Calculated properties

Within r²SCAN+rVV10 shifted to the HSE06 gap, WMo2Te4Se2 (P3m1) is found to have a calculated onset above band gap of 0.88 eV, an onset of direct absorption at 10 per μm of 1.67 eV, a direct absorption at 589 nm of 37 per μm and an efficiency of an ideal solar cell 0.5 μm thick by direct absorption of 6.7 %.

Within r²SCAN+rVV10 shifted to the HSE06 gap, Ba₈Sb₄OF₂ (#139) is found to have a calculated onset above band gap of 0.28 eV, an onset of direct absorption at 10 per μm of 2.38 eV, a direct absorption at 589 nm of 5.8 per μm and an efficiency of an ideal solar cell 0.5 μm thick by direct absorption of 24.8 %.